DFT results

According to HSE06 hybrid DFT, RbLi4Ag3Cl12 [Im-3] has a maximum magnitude of the atomic-sphere moment μ(Ag) of 0.29 μ_B.
At the HSE06 hybrid DFT level, KScVCl6 [P-31c] shows a maximum magnitude of the atomic-sphere moment μ(V) of 2.50 μ_B.
At the HSE06 hybrid DFT level, FeTi5(PO4)6 [P1] shows a maximum magnitude of the atomic-sphere moment μ(Fe) of 3.45 μ_B and a maximum magnitude of the atomic-sphere moment μ(Ti) of 1.25 μ_B.
According to HSE06 hybrid DFT, NH4CrF4 [P42/mbc] has a maximum magnitude of the atomic-sphere moment μ(Cr) of 2.40 μ_B.